Simulation summary

crystal, system, method, remark, distance from the attacked Al to the leaving O [Å], distance from the attacked Al to the molecule's attacking H [Å], distance from the molecule's attacking H to the transferred H [Å], distance from the leaving O to the transferred H [Å]
amorphous Zr2Al2O7, "reaction Al-O + H2 → Al-H + H-O of one molecule with one Al-O bond, at one 1.81 Å bond picked for a low transition state, with the attacked Al bonded to 5 O, and the leaving O to 1 Al and 2 Zr at angles of 101° and 125° to the bond, in the product", r2SCAN+rVV10, a learned potential made the glass; other bonds change too; the attacked bond doesn't fully break, 1.92, 1.90, 2.00, 0.98